Computed values

When Al_Hf in the TiN(001)/m-HfO2(010)/TiN(001) stack (N = 9.4×10¹³ cm⁻², m-HfO2 site coordinated to 7 O, 3.3 Å from the electrode's outermost plane at interface 1) is calculated with GGA-PBEsol (remark: one site in one model; not checked against measurements), the formation energy at the electrode's Fermi level (against fcc Al and hcp Hf) is 1.44 eV.

When SiH3Cl adsorbed on amorphous SiO2 with 4.1 OH per nm² (1.45 nm² cell, gas at 10 Pa) is calculated with transition-state theory on optB88-vdW//r2SCAN+rVV10 (remark: not checked against measurements; one patch of a glass that a learned potential made; the slab has a lower form), the log10 of the equilibrium fractional coverage by the intact molecule, ignoring reactions (250 °C) is -5.3.

When Ta at the [1-100](11-21) STGB in hcp Ru (tilt axis [1-100], boundary plane (11-21)) (area per solute atom of 0.84 nm²) is calculated with RPBE (remark: the same calculation in r2SCAN missed its lab check), the segregation energy from a substitutional site in bulk Ru (negative if bound) (most stable site) is -0.30 eV.

When the reaction [S]* + Mo(C6H6)2 → [S]Mo(C6H6)* + C6H6 at a full inhibitor layer of butanethiol (bound by BuSH → C4H9* + S* + ½ H2; 2.7 per nm²) on bare W(110) surface (surface cell area 1.48 nm²) is calculated with r2SCAN+rVV10 (remark: not checked against measurements; a structure isn't fully relaxed; an unconfirmed saddle), the transition-state energy (relative to the separated reactants) is 1.72 eV.

We ran r2SCAN+rVV10 on H on S's site in 2H-WS2 (space group P63/mmc) (remark: the spin is unsure) and found that its unpaired electrons (charge +1) is 0.0, its unpaired electrons (charge 0) is 1 and its local moment on the H atom (charge 0, in its PAW sphere) is -0.01 μB.

We ran r2SCAN+rVV10 with HSE06 band edges on a Hf atom occupying an As lattice site in monoclinic As2Se3 (space group P2_1/c, #14) (4e site, 3 × Se at avg. 2.42 Å, most favorable growth limit for this defect, Δμ(Hf) = -4.17 eV, Δμ(As) = 0 eV vs. the elements) (remark: not checked against measurements) and found that its formation energy with Fermi level at valence band top (charge +1) is 0.97 eV, its formation energy with Fermi level at valence band top (charge 0) is 2.25 eV, its formation energy with Fermi level at valence band top (charge -2) is 5.49 eV, its formation energy with Fermi level at valence band top (charge -3) is 7.25 eV and its formation energy with Fermi level in mid gap is 1.97 eV.

When a Cl atom (in Cl3W; bonded to W; one of 2 alike) of reacted WCl5 (split into Cl3W (on Al and Ru) and 2 × Cl (on Al and Ru)) on pristine RuAl(110) (θ = 1.00 nm⁻²) is calculated with r2SCAN ΔSCF on r2SCAN+rVV10 geometries (remark: its lab check passed, but had no case like this; other products may be lower), the core-level Cl 2p3/2 binding energy (from the Fermi level, calibrated to one measured line) is 198.74 eV.

We ran r2SCAN+rVV10 on Ta_2/TiN(100) (clean surface) (lowest-energy flat-lying configuration) (remark: the program warned about an electronic state) and found that its shortest Ta-Ta distance within the cluster is 2.41 Å, its shortest distance to a surface N atom is 1.98 Å, its net Bader charge on the cluster is 0.24 e, its net Hirshfeld spin moment on the cluster is 0.4 μB and its adhesion energy against the free cluster frozen in this shape (positive if bound) is 7.15 eV.

When surface-bound CH3CH(CH2)CH3 on the mixed Al/Co-terminated (110) plane of CoAl (supercell area of 0.91 nm²) is calculated with RPBE//rev-vdW-DF2 (remark: not checked against measurements), the mean formation energy per adsorbate (1.1 per nm², against CH4(g) and H2(g)) is 3.37 eV, the mean formation energy per adsorbate (2.2 per nm², against CH4(g) and H2(g)) is 3.39 eV, the mean formation energy per adsorbate (3.3 per nm², against CH4(g) and H2(g)) is 3.57 eV, the mean formation energy per adsorbate (4.4 per nm², against CH4(g) and H2(g)) is 3.74 eV and the mean formation energy per adsorbate (5.5 per nm², against CH4(g) and H2(g)) is 4.58 eV.

We ran scalar-relativistic r2SCAN on the krypton–zirconium neutral-atom pair in isolation (lowest-energy electronic state found) and found that its highest occupied orbital energy (0.7 Å apart) is -3.54 eV, its highest occupied orbital energy (0.8 Å apart) is -3.49 eV, its highest occupied orbital energy (0.9 Å apart) is -3.49 eV, its highest occupied orbital energy (1 Å apart) is -3.49 eV, its highest occupied orbital energy (1.1 Å apart) is -3.56 eV and its highest occupied orbital energy (1.2 Å apart) is -3.40 eV.

We ran HSE06-D3(BJ)//r2SCAN+rVV10 on the reaction MoOF4 → MoOF3* + F* at a full inhibitor layer of acetic acid (bound by AcOH + NH2* → C2H3O2* + NH3; 4.3 per nm²), less one molecule per cell, on amorphous Si3N4 with surface densities of 4.3 NH2 and 4.3 NH per nm² (surface cell area 1.16 nm²) (remark: not checked against measurements; its edge-sharing tetrahedra may be unusually reactive; one patch of a glass that a learned potential made; other bonds change too; the slab has a lower form) and found that its reaction energy (from the separated reactants to the adsorbed products) is -1.55 eV.

We ran optB88-vdW//r2SCAN+rVV10 on HfCl4 adsorbed on a full inhibitor layer of pyridine (bound by pyridine + H* → C5H6N*; 1.4 per nm²) on amorphous TiO2 with 4.1 OH per nm² (1.46 nm² cell) (remark: not checked against measurements; includes a rearrangement of the surface; one patch of a glass that a learned potential made; the reference layer relaxed to a lower form) and found that its molecular adsorption energy (negative if bound) is -1.62 eV.

We ran HSE06 ΔSCF on r2SCAN+rVV10 geometries on a surface Zn atom (bonded to 3 O, and to Cl of the adsorbate; 0.9 Å below the adsorbate-free surface's top heavy atom) beside intact adsorbed TaCl5 on a-InGaZnO4 with OH coverage of 6.9 nm⁻² (θ = 0.86 nm⁻²) (remark: its lab check passed, but had no case like this; one small patch, and a learned potential made the glass; the surface is metastable, as it has a lower form; its calibration, in a metal, may not carry over; at best metastable, as a reacted form is lower; a bond of the surface opens) and found that its core-level Zn 2p3/2 binding energy (from the vacuum level of the adsorbate-free surface, calibrated to one measured line) is 1026.43 eV.

We ran LDA + Kubo-Greenwood on PBEsol geometries on randomly placed interstitial N atoms in WSi2 (space group I4/mmm) (3.2 per 100 lattice sites, atoms at rest, averaged over directions) (remark: not checked against measurements; over 15% unsure, as the sampled cells differ; the extrapolation to zero broadening is over 20% unsure; the cells have too few levels near the Fermi level for a sure extrapolation; the host has few or slow carriers, so it may be off severalfold) and found that its residual resistivity is 227 μΩ cm and its residual resistivity per defect concentration is 72 μΩ cm per % of sites.

We ran RPBE on r2SCAN+rVV10 geometries on single Pd atom on freestanding pristine monolayer WSe2 in the 1H phase (remark: the same calculation in r2SCAN+rVV10 missed its lab check) and found that its binding energy (at its deepest site, against the free atom, positive if bound) is 1.16 eV and its energy relative to the free atom (at the transition state for passing through) is 2.96 eV.

We ran r2SCAN+rVV10 on a free-standing (001) film of 12 cation layers cut from tetragonal (P42/nmc) ZrO2 (indexed on a 3.6 × 3.6 × 5.2 Å cell, bare) (remark: not checked against measurements; the k-mesh can miss a band edge) and found that its ionisation energy (mean of both faces) is 7.60 eV, its electron affinity (mean of both faces) is 3.69 eV and its theoretical band gap (counting any surface states) is 3.91 eV.